compound; symmetry; method; remark; result
BaCuAuF₆; C2; r2SCAN+D3(BJ); -; "harmonic mean of the directional hole effective masses 1.806 mₑ; maximum site-projected spin moment 0.671 μB"
Cs₃LaLu₂S₆; Cm; LDA; doubtful; harmonic mean of the directional hole effective masses 0.691 mₑ
KBiSSe; R3m; GGA-PBEsol; doubtful; harmonic mean of the directional hole effective masses 1.580 mₑ
Na2HgTe2; I4/mmm; LDA; doubtful; harmonic mean of the directional hole effective masses 0.664 mₑ